(20-23) symmetric tilt boundary about the [1-210] axis in hexagonal close-packed Os
functional: r2SCAN
remark: not checked against measurements
work of separation: 5.71 J/m²

the coincidence interface of Si-terminated NiSi2(111) with Ti-terminated TiN(111), matched at 7:12 surface cells, rotated by 10.9°, TiN strained by -2.8% and -2.8%
functional: RPBE
remark: the same calculation in r2SCAN missed its lab check; an idealized interface; its electronic or magnetic state is unsure
work of separation (each face keeping its interfacial atoms): 2.96 J/m²

the Σ19 (116)[1-10] symmetric tilt grain boundary in fcc Al
functional: RPBE
remark: not checked against measurements; a lower structure may exist; the cut leaves faces that lie above the crystal's plain ones
work of separation: 1.42 J/m²

Σ9 (114)[1-10] symmetric tilt grain boundary in L12 Al3Sc
functional: PBEsol
remark: not checked against measurements
work of separation: 2.40 J/m²

Σ99 (7 7 10)[1-10] symmetric tilt grain boundary in bcc Mo
functional: r2SCAN
remark: not checked against measurements
work of separation: 4.55 J/m²

bcc Mo(110) / 7.1 F atoms per nm² / bcc W(110) junction, ordered bottom → top, strained ≤0.3%, close-packed directions in parallel
functional: PBEsol
remark: the same calculation in r2SCAN missed its lab check; an idealized interface
work of separation (at the weakest cut): 2.48 J/m²

Σ11 (332)[1-10] symmetric tilt grain boundary in rock-salt TiN
functional: RPBE
remark: not checked against measurements
work of separation: 2.62 J/m²

Σ3 [1-10] asymmetric tilt grain boundary with (11-1)/(-1-15) boundary planes in fcc Au
functional: r2SCAN
remark: not checked against measurements; a lower structure may exist
work of separation: 1.63 J/m²

Σ3 (111)[1-10] symmetric tilt grain boundary in rock-salt ZrN
functional: PBEsol
remark: not checked against measurements
work of separation: 6.30 J/m²

the (32-52) twin boundary in WC-type MoP
functional: r2SCAN
remark: not checked against measurements
work of separation: 3.26 J/m²

Σ81 (778)[1-10] symmetric tilt grain boundary in bcc W
functional: r2SCAN
remark: not checked against measurements
work of separation: 5.20 J/m²

C11b-phase WSi2 bicrystal boundary of symmetric tilt type, with grain boundary plane (101) and rotation axis [010]
functional: RPBE
remark: not checked against measurements; the cut leaves faces that lie above the crystal's plain ones
work of separation: 4.02 J/m²

(11-26) symmetric tilt boundary about the [1-100] axis in hexagonal close-packed Ti
functional: r2SCAN
remark: not checked against measurements; r2SCAN puts another bulk phase lower; a lower structure may exist; may depend on the cell's size
work of separation: 3.55 J/m²

fcc Cu(111)/hcp Ru(0001) interface with 6.8 N atoms/nm², stacking from bottom to top, 13:12 coincidence cell, strain ≤ 1.4%, close-packed rows rotated by 16° from one crystal to the next
functional: RPBE
remark: the same calculation in r2SCAN missed its lab check; an idealized interface
work of separation (at the weakest cut): 1.29 J/m²

Σ21 (541)[-111] symmetric tilt grain boundary in CsCl-type RhAl
functional: RPBE
remark: not checked against measurements
work of separation: 2.32 J/m²

the Σ17 (334)[1-10] symmetric tilt grain boundary in bcc Ta
functional: RPBE
remark: not checked against measurements; a lower structure may exist; may depend on the cell's size
work of separation: 3.87 J/m²

Σ43 (556)[1-10] symmetric tilt grain boundary in bcc Nb
functional: RPBE
remark: not checked against measurements; a lower structure may exist
work of separation: 3.20 J/m²

[1-10] asymmetric tilt Σ3 (441)/(225) GB of Si (diamond structure)
functional: PBEsol
remark: not checked against measurements
work of separation: 2.87 J/m²

Σ33 (225)[1-10] symmetric tilt grain boundary in CsCl-type NiAl
functional: PBEsol
remark: not checked against measurements; a lower structure may exist; may depend on the cell's size
work of separation: 3.70 J/m²

the Σ5 (210)[001] symmetric tilt grain boundary in rutile SnO2
functional: HSE06
remark: not checked against measurements; may depend on the cell's size
work of separation: 1.40 J/m²

Σ51 (117)[1-10] symmetric tilt grain boundary in rock-salt TiC
functional: PBEsol
remark: not checked against measurements
work of separation: 2.76 J/m²

(131)-twin boundary in the C54 form of TiSi2, in the a<b<c setting
functional: PBEsol
remark: not checked against measurements
work of separation: 3.44 J/m²

Σ51 (551)/[1-10] symmetric tilt boundary of FCC Rh
functional: r2SCAN
remark: not checked against measurements
work of separation: 3.93 J/m²

the (32-54) twin boundary in hcp Ru
functional: r2SCAN
remark: not checked against measurements
work of separation: 4.80 J/m²

Σ21 (111) twist grain boundary in rock-salt MgO
functional: HSE06
remark: not checked against measurements
work of separation: 3.94 J/m²

Σ51 (551)[1-10] symmetric tilt grain boundary in diamond-cubic Ge
functional: HSE06
remark: not checked against measurements
work of separation: 2.01 J/m²

Σ51 (551)[1-10] symmetric tilt grain boundary in diamond-cubic C
functional: r2SCAN
remark: not checked against measurements; may not be converged
work of separation: 7.13 J/m²

the (307)[010] symmetric tilt grain boundary in C11b MoSi2
functional: RPBE
remark: not checked against measurements; the cut leaves faces that lie above the crystal's plain ones
work of separation: 3.14 J/m²

the bcc Mo(110) / 45.2 O atoms per nm² / fcc Cu(111) junction, listed from the bottom up, matched at 11:14 surface cells, strained by up to 1.7%, each crystal's close-packed rows turned from the last one's by 4°
functional: RPBE
remark: the same calculation in r2SCAN missed its lab check; an idealized interface; a small or negative work is unsure; a lower structure may exist
work of separation (at the weakest cut): 0.05 J/m²

the (101)[010] symmetric tilt grain boundary in rutile TiO2
functional: PBEsol
remark: not checked against measurements; may depend on the cell's size; a lower structure may exist
work of separation: 2.27 J/m²

Σ37 (610)[001] symmetric tilt grain boundary in fcc Cu
functional: r2SCAN
remark: not checked against measurements
work of separation: 2.81 J/m²

Σ37 (743)[-111] symmetric tilt grain boundary in CsCl-type IrAl
functional: r2SCAN
remark: not checked against measurements; may depend on the cell's size
work of separation: 3.57 J/m²